First-principles data

crystal, case, theory, remark, forward barrier [eV], reverse barrier [eV], reaction energy (final less initial state) [eV]
SiO2 layer on Si(001) (model no. 3), "Si dangling bond (backed by three Si, a model of the Pb1 centre) near the interface, 1.0 Å into the Si from interface 1, total charge -1, reaction: Si-H → H in one of that atom's back bonds", HSE, "one path at one site in one model; a carrier stays in the bands, so the reacting atoms have another charge; this method missed its lab check", 1.96, 0.05, 1.91